## fluorine-covered α-cristobalite SiO2(101) at 4.9 F atoms/nm², etch step (*O)3SiF + H(g) → (*O)2SiHF + *O• (H• breaking the Si-O back bond, from the Si side), 1.63 nm² cell
r2SCAN+rVV10 results
remark: not checked against measurements
E_ads = E(surface + reactant) − E(surface) − E(reactant): -0.05 eV
energy of reaction (infinitely separated reactants to product): 1.72 eV

## clean Si(001)-(2×1) surface, reaction SiCl4(g) → SiCl3* + Cl* (dissociative adsorption; the two halves go to the two atoms of one dimer) at whichever two nearby dimer atoms give the lowest path (bare Si and bare Si), 2.36 nm² cell
r2SCAN+rVV10 results
remark: not checked against measurements
adsorption energy before reaction, E(adsorbed) − E(separated): -0.41 eV
E_rxn (product vs. separated reactants): -2.57 eV